DFT results

Compound  Case  Theory  Remark  Shortest O-In bond length between adsorbate and surface [angstrom]  Shortest O-H···F hydrogen bond length, from adsorbate H to acceptor F [angstrom]  Largest change in C–O bond distance upon adsorption [angstrom]  Largest change in O–H bond distance upon adsorption [angstrom]  Largest change in C–H bond distance upon adsorption [angstrom]
MeOH adsorbed on fluorinated bixbyite In2O3(111), with 10.1 F per nm²  non-dissociative adsorption, θ = 0.56 nm⁻²  r2SCAN+rVV10  one of several forms of this termination  2.21  1.77  0.030  0.018  -0.006